Computed values

compound & space group & case & theory & remark & result \\
\hline
amorphous In-Ga-Zn oxide (In:Ga:Zn = 2:3:1) & - & O atom (bonded to 1 In, 1 Ga and 1 Zn at 1.84 to 2.12 Å), defect-free, quenched sample 8 & HSE06 on r2SCAN geometries & such values missed their lab check; a learned potential made the glass & ¹⁷O QCC (C_Q) 4.59 MHz \\
anatase-type TiO$_2$ with a clean exposed (101) plane & - & ordered monolayer of the carboxylic acid C13H23F3O2 (R-COOH → RCOO* + H*, R = 12,12,12-trifluorododecyl, H* on a surface anion), grafting density 3.45 molecules/nm², 2 per simulation cell & optB88-vdW on rev-vdW-DF2 geometries & this kind of calculation missed its lab check; such changes were mostly too negative & surface-dipole contribution to the work function change on coating (vacuum-level step, no band bending) -0.35 eV \\
low quartz (silicon dioxide) & - & point defect Bi$_{\mathrm{Si}}$, charge 0, spin 1/2, about C1 symmetry, nucleus: O with 2 Si at 1.59 to 1.60 Å, 2.54 Å from the atom with the most spin & DFT-HSE06 & - & isotropic ¹⁷O hyperfine constant A$_{iso}$ -8.85 MHz; ¹⁷O dipolar hyperfine coupling T (A∥ = a$_{iso}$ + 2T) -2.35 MHz; eQV_zz/h at the ¹⁷O nucleus -5.17 MHz; η$_Q$ 0.20; Voronoi spin population of the atom 0.013 electrons; s-projected spin magnetization within the atom's PAW sphere 0.001 electrons \\
monoclinic zirconium dioxide & #14 & La$_{\mathrm{Zr}}$-Ta$_{\mathrm{Zr}}$ pair, charge +1, spin 1/2, about C1 symmetry, nucleus: Zr with 7 O at 2.01 to 2.71 Å, 2.71 Å from the atom with the most spin & r2SCAN on HSE06 geometries & hardly checked against measurements for such a metal; a lower, rearranged state exists; the isotropic part lacks core polarization; in a test radical the isotropic part was over 25% off the all-electron value & ⁹¹Zr anisotropic hyperfine coupling constant b (A∥ = a + 2b) 0.43 MHz \\
SiHMe3 adsorbed on bare hexagonal La2O3(0001) & - & coverage 0.83 per nm², intact & RPBE-D3//r2SCAN+rVV10 & not checked against measurements; at best metastable, as a reacted form is lower in r2SCAN+rVV10 & adsorption energy, defined as E(adsorbate/surface) − E(surface) − E(free adsorbate) -0.39 eV \\
clean Ge(001)-(2×1) & - & reaction SnCl2(g) → SnCl2* (addition to dangling bonds; the Sn atom bridges the two sites) at neighbouring atoms of two dimers in one row (bare Ge and bare Ge), A = 2.56 nm² per surface cell & HSE06-D3(BJ)//r2SCAN+rVV10 & r2SCAN+rVV10 missed its lab check on barriers; a barrierless path may exist; a lower path may exist; other bonds change too; the saddle may be that of another motion & reverse barrier 0.51 eV \\
SiH$_3$-SiH$_3$ silicon cluster model with its Si-Si bond oxidized by HO$_2$⁻ in aqueous solution & - & 1 extra explicit H2O, 1 M etchant, multistep oxidation & ωB97M-V/SMD//B3LYP-D4 & this method missed its lab check; with so few waters the barrier may be far off & gas-phase electronic energy component of the Gibbs free energy of activation at 25 °C -120.7 kJ mol⁻¹; continuum solvation correction ΔΔG_solv to the free-energy barrier at 25 °C 114.0 kJ mol⁻¹; zero-point vibrational energy (ZPVE) contribution to the Gibbs energy of activation at 25 °C 3.5 kJ mol⁻¹; thermal correction to ΔH‡ at 25 °C (ZPE not included) 0.9 kJ mol⁻¹; activation entropy term −TΔS‡ at 25 °C 40.0 kJ mol⁻¹ \\
cubic Y2O3 & Ia-3 & Sn migration by the interstitial mechanism, path: the lowest for long-range travel, charge +4 & DFT-r2SCAN & not checked against measurements & activation barrier for hopping 1.78 eV; volume of migration, defined as +∂E$_m$/∂p 7.9 Å3; lowest slope of migration energy vs. tensile biaxial strain in the (001) plane among hop orientations -307 meV/%; dE_m/dε for in-plane biaxial strain, (001) plane (ε > 0 in tension, max. over orientations) 75 meV/%; min. dE_m/dε over orientations (uniaxial stress ∥ [110], tensile ε > 0) -222 meV/%; (∂E$_m$/∂ε)_max over orientations, uniaxial stress along [110], tension positive 125 meV/% \\
clean Ru(0001) & - & band of the C-C stretch of CH3 bonded to C (mixed with the symmetric N-C stretch of CH bonded to two C and N; Ru-N stretch of N bonded to two C and Ru; the 4th highest in wavenumber of 4 such; one mode per cell) at the reacting site after the step SiH3(NiPr2) → SiH3* + NiPr2*, in-plane cell area of 1.0 nm² & rev-vdW-DF2 & such values missed their lab check in r2SCAN+rVV10; the product may have lower forms & vibrational frequency in the harmonic approximation 761 cm^-1 \\
gaseous AsO(OH) & - & name: hydroxooxoarsenic & binary-encounter-Bethe (BEB) theory on G0W0 levels//ωB97X-D3(BJ) & not checked against measurements & electron energy at the peak of the ionisation cross section 84 eV \\
an O vacancy with added F near the interface of amorphous La2O3 on amorphous SiO2 & - & 0.5 Å into the amorphous La2O3 from interface 1 & TASK & one site in one model; shallow levels aren't counted; includes a wider rearrangement of the stack & q(E$_F$ = E$_{VBM}$), a-La$_2$O$_3$ 1 e; defect charge state with the Fermi level at the conduction band edge of amorphous La$_2$O$_3$ -1 e \\
ligand redistribution Ga(CH$_3$)F$_2$(g) + Al(CH$_3$)$_3$(g) → Ga(CH$_3$)$_2$F(g) + Al(CH$_3$)$_2$F(g) & - & - & CCSD(T)//ωB97X-D3(BJ) & not checked against measurements & ΔH$_r$(T = 298 K) -104.4 kJ mol⁻¹ \\